Computed values

According to MACE-MPA-0 (machine-learned potential), KZn4BiO3 in P-6m2, no. 187 has an E_form of -1.00 eV/atom.

At the optB88-vdW level, ordered Cd0.5Zn0.5Al2O4 in F-43m, no. 216 shows an E_form of -2.84 eV/atom.

According to DFT-PBEsol, K2AgVTe4 in Fddd, no. 70 has an E_form of -0.53 eV/atom.

At the SCAN level, PbZnSSe in P4/mmm, no. 123 (remark: doubtful: it includes the strain energy of another functional's geometry) shows an E_form of -0.39 eV/atom.

At the DFT (LDA) level, Ga3B3N5Sb in P3m1, no. 156 (remark: doubtful: it includes the strain energy of another functional's geometry) shows an E_form of 0.35 eV/atom.

At the DFT-PBE level, a free-standing 2D crystal of InOCl (indium oxychloride) (remark: doubtful: it includes the strain energy of another functional's geometry) shows an E_form of -1.40 eV/atom.

At the PBE+D3(BJ) level, ordered AlAs0.5Sb0.5 in P3m1, no. 156 (remark: doubtful: it includes the strain energy of another functional's geometry) shows an E_form of -0.21 eV/atom.

At the DFT-r2SCAN level, TaNbVN3 in Pm shows an E_form of -1.32 eV/atom.

According to PET-OMat-S (machine-learned potential), a free-standing 2D crystal of MnNi2Cl6 has an E_form of -0.96 eV/atom.

According to PBE+D3(BJ), ordered W0.5Mo0.5SSe in P-6m2, no. 187 has an E_form of -0.81 eV/atom.

At the DFT (LDA) level, ordered Cs0.5Rb0.5GeBr3 in Pm, no. 6 shows an E_form of -1.34 eV/atom.

At the DFT-PBEsol level, InAl2Sb3 in P3m1 (remark: doubtful: differences from other cells or methods may come from unequal k-meshes, smearings or other settings) shows an E_form of -0.09 eV/atom.